Calculated properties

| crystal | case | method | remark | EB(Ni 2p3/2) + Φ(adsorbate-free surface) − EB(Ni 2p3/2 of Ni bonded to 4 C in gas-phase Ni(CO)4) [eV] |
|---|---|---|---|---|
| bare NiSi(010), in the setting Pnma, whose b is the shortest axis | Ni atom (bonded to 8 C) of intact adsorbed NiCp2, coverage 0.89 per nm² | RPBE ΔSCF on r2SCAN+rVV10 geometries | not checked against measurements; the thin slab distorts; the surface is metastable, as it has a lower form; partly dissociated, with a bond stretched by over 18%; a charge-transfer final state, so the main line may lie higher; less sure for a transition metal in a compound | -3.88 |